Calculated properties

According to DD-PBE0 on HSE06 geometries, In on Zn's site next to a vacancy of Zn in wurtzite ZnO in P63mc (charge 0, spin 1/2, about C1 symmetry, nucleus: Zn with 4 O at 1.92 to 2.01 Å, 2.01 Å from the atom with the most spin) (remark: the isotropic part lacks core polarization) has an isotropic ⁶⁷Zn hyperfine coupling a of -17.4 MHz and an axial ⁶⁷Zn hyperfine coupling b (A∥ = a + 2b) of 2.25 MHz.
At the r²SCAN on HSE06 geometries level, Ga-site Pt in InGaZnO₄ (indium gallium zinc oxide) in P2/m, monoclinic (Ga and Zn ordered in rows, charge 0, spin 1/2, about Cs symmetry, nucleus: Zn with 4 O at 1.98 to 2.01 Å, 3.11 Å from the atom with the most spin, mean of 2 alike) (remark: the isotropic part lacks core polarization) shows an isotropic ⁶⁷Zn hyperfine coupling a of -6.25 MHz and an axial ⁶⁷Zn hyperfine coupling b (A∥ = a + 2b) of -1.04 MHz.